DFT results

chlorinated rutile TiO2(110), with 2.6 terminal Cl and 2.6 bridging Cl per nm², surface Ti atom (bonded to 4 O and Cl, and to F of the adsorbate; 2.6 Å below the adsorbate-free surface's top heavy atom) beside reacted F2 (split into 2 × F (on Ti)), surface concentration Γ = 0.87 nm⁻²; HSE06 ΔSCF on r2SCAN+rVV10 geometries (remark: its lab check passed, but had no case like this; the substrate's Ti line converged slowly; other products may be lower; less sure, as electrons probably drifted into a level that the hole pulls down; less sure for a transition metal in a compound); Ti 2p3/2 CLS relative to the substrate component: -0.05 eV